When Ru on the Si site (Ru_{Si}) in 3C-carborundum (space group F-43m) (neutral point defects, number density 1·10²⁰ cm⁻³) is calculated with r²SCAN + T-matrix and Boltzmann transport (remark: this method missed its lab check; may not be converged in the phonon mesh), the κL reduction at 300 K is 56 % and the increase in thermal resistivity at 300 K is 2.5 m K/kW.